{"compound": "Mo2C", "space_group": "Pbcn", "system": "dissolved Fe, rich limits set by the pure elements or spontaneous vacancies, ignoring other compounds", "method": "optB86b-vdW on r2SCAN geometries", "remark": "the same calculation in r2SCAN missed its lab check", "equilibrium activation energy for diffusion by the Mo vacancy mechanism, relative to its most stable site (Mo-rich limit) [eV]": 5.01, "C-rich equilibrium activation enthalpy of diffusion via V_Mo, with its most stable site as the zero of energy [eV]": 4.73}
{"compound": "a-GaZnO (Ga:Zn = 1:2)", "system": "O atom (bonded to 1 Ga and 2 Zn; 2.71 Å from the defect) at an O vacancy holding one H (charge +1; as H on metal; the missing O was bonded to 1 Ga and 3 Zn; nearest metals Ga at 1.7 Å, Zn at 2.2 Å, Zn at 2.3 Å, Zn at 2.6 Å and Zn at 3.4 Å)", "method": "LAK on r2SCAN geometries", "remark": "such values missed their lab check; a learned potential made the glass", "oxygen-17 quadrupolar coupling C_Q [MHz]": 3.89}